Within r2SCAN, orthorhombic IrInSc2O8 (No. 65) is found to have a second-order elastic constant C44 of 58.0 GPa, a second-order elastic constant C55 of 83.5 GPa and a second-order elastic constant C66 of 22.7 GPa. MgCdS2 (R3m) was studied in GW (G0W0 from r2SCAN), where its calculated min. direct gap equals 3.47 eV, its spectral weight of the quasiparticle peak at the VBM equals 0.78, its Z_CBM equals 0.82, its calculated SOC-corrected band gap equals 3.45 eV and its calculated minimum direct band gap with spin-orbit coupling equals 3.45 eV. Within r2SCAN+rVV10, monoclinic AgNaRbAs (No. 11) is found to have an effective mass of electrons along the crystallographic b axis of 0.14 m_e, an electron mass 17° off the a-axis of 0.66 m_e and an electron effective mass along a direction 17° from the reciprocal axis c* of 0.92 m_e. Within r2SCAN, hexagonal Al9PdCa (No. 194) is found to have an unscreened free-electron (Drude) plasma energy of 4.60 eV, a lowest bare plasma energy over all polarisations of 4.50 eV, a lowest plasmon excitation energy of 14.94 eV, a plasmonic FOM (−Re ε/Im ε) at 633 nm of 0.43, a solar absorptivity of the opaque material of 29 % and a luminous transmittance of a 10 nm thick film of 12 %. Within HSE06, triclinic MnCd2TlBr8 (No. 2) is found to have a calculated min. direct gap of 0.83 eV and a calculated SOC-corrected band gap of 0.79 eV. Within r2SCAN, trigonal ZnCdCuF6 (No. 163) is found to have a nearest-neighbour bond length d(Cu–F) of 2.02 angstrom, a nearest-neighbour bond length d(Zn–F) of 2.03 angstrom and a nearest-neighbour bond length d(Cd–F) of 2.25 angstrom. tetragonal GaPdCaGe2 (No. 119) was studied in r2SCAN, where its shortest Ge–Ge bond length equals 2.47 angstrom, its nearest-neighbour bond length d(Ga–Ge) equals 2.56 angstrom, its nearest-neighbour bond length d(Pd–Ge) equals 2.56 angstrom and its nearest-neighbour bond length d(Ca–Ge) equals 3.22 angstrom. trigonal Mn2YbAs2 (No. 164) was studied in r2SCAN, where its ε2 at 3 eV excluding the intraband (Drude) term equals 9.6 and its ε2 at 5 eV excluding the intraband (Drude) term equals 8.7.